First-principles data

compound	space group	theory	calculated minimum direct energy gap [eV]
Y2Sc2AlInN6	P2/m	B3LYP	2.427